Calculated properties

ordered Hf0.5Ti0.5Se2 (space group Pc) by PET-MAD-S 1.6 (machine-learned potential) → VRH shear modulus G 36.24 GPa, VRH Young's modulus 95.40 GPa, ν_H 0.316, polycrystalline longitudinal elastic wave velocity v_l 4.410 km/s, aggregate shear-wave velocity V_S 2.287 km/s, θ_D^el 273.4 K
ordered Cd0.5Hg0.5S (space group P3m1), (10-10) in-plane biaxial strain of +0.8% by DFT (PBE) → theoretical minimum direct band gap 0.224 eV
Pb2CGe (space group R3m) by revPBE → D(E_F) 0.286 states/eV per atom
zirconium(III) chloride (space group P63/mcm), (11-20) in-plane biaxial strain of -1% by PBE+D3(BJ) (remark: doubtful) → near-Fermi-level density of states (DOS, window half-width ≈ 0.2 eV) 0.378 states/eV per atom
Fe9PtPd2 (space group P4/mmm) by vdW-DF-C09 (remark: doubtful: it includes the strain energy of another functional's geometry) → formation energy from the elements 0.06 eV atom⁻¹
ordered InSe0.5S0.5 (space group R3m) by PBE+D3(BJ) → effective mass of electrons 0.10 m_e
ordered CdSn0.5Si0.25Ge0.25O3 (space group R-3) by MACE-MPA-0 (machine-learned potential) (remark: without LO-TO splitting) → highest Γ-point phonon frequency 717 cm-1
TlRbNiF4 (space group I4mm) by PET-OMat-S (machine-learned potential) → softest optical mode frequency at q = 0 (negative if unstable) 43.45 cm-1
MgZn3Te4 (space group Pmm2) by LAK → formation energy from the elements -0.69 eV atom⁻¹
cubic perovskite cesium lead trifluoride by hybrid DFT (HSE06) → theoretical band-gap energy 3.75 eV
BiSbSeTe2, isolated sheet, uniaxially strained in-plane by +4.5%, normal to a shortest lattice vector, remaining dimensions unchanged by DFT (PBEsol) → m_h* (harmonic average over directions) 0.412 m_e, energy difference ΔE with respect to the unstrained lattice 11.55 meV/atom, uniaxial stress (tension positive) 2.730 N/m
WS2, sheet, +0.75% biaxial strain in its plane by hybrid DFT (HSE06) → valence band maximum below the vacuum level 6.08 eV
beta1-Cu3Al (space group Fm-3m) by DFT (LDA) → near-Fermi-level density of states (DOS, window half-width ≈ 0.2 eV) 0.258 states/eV per atom, average Fermi velocity 11.97 10⁵ m/s
thortveitite-type YDS, (001) in-plane biaxial strain of -1.5% by DFT (PBEsol) → effective mass of electrons 0.51 m_e
MnFeNi (space group I4mm), +1.5% biaxial strain in the (001) plane, other dimensions held by DFT (PBEsol) (remark: doubtful: the cells may be in different spin or electronic states, so their differences needn't come from the stated change) → magnetization M 0.17 Bohr magnetons per atom
Ca3FeN3 (space group P63/m) by DFT (PBEsol) → average volume per atom 15.4 Å³ per atom
LaPt (space group Cmcm) by r2SCAN+rVV10 → near-Fermi-level density of states (DOS, window half-width ≈ 0.2 eV) 0.691 states/eV per atom, average Fermi velocity 5.665 10⁵ m/s
LiLaSn2O6 (space group I-42m) by DFT (PBEsol) → effective mass of electrons 0.31 m_e
NaLaHfSnO6 (space group I-4) by DFT (r2SCAN) → lattice parameter along the a axis 5.643 angstrom, cell length c 8.183 angstrom, D_calc 7.074 g/cm³, average nearest-neighbor distance 2.147 angstrom, shortest La–neighbor distance in the first coordination shell 2.466 angstrom, distance from La to its farthest first-shell neighbor 2.466 angstrom
calcium bromide chloride (space group P2/m), (001) in-plane biaxial strain of -1.2% by PBE+D3(BJ) → theoretical band-gap energy 4.58 eV
La4Zr3O12 (space group R-3), (10-10) in-plane biaxial strain of +0.8% by DFT (PBE) → m_h* (harmonic average over directions) 1.203 m_e, energy difference ΔE with respect to the unstrained lattice 1.049 meV/atom, average in-plane stress (tensile positive) 1.712 GPa
PbMnCO4 (space group Pnma) by PBE+U → magnetization M 0.00 Bohr magnetons per atom
In2AlAs2Sb (space group P3m1) by DFT (r2SCAN) → average volume per atom 28.7 Å³ per atom
ordered Cd0.2Zn0.8Te (space group I-4m2), (001) in-plane biaxial strain of +1% by DFT (LDA) → theoretical minimum direct band gap 1.063 eV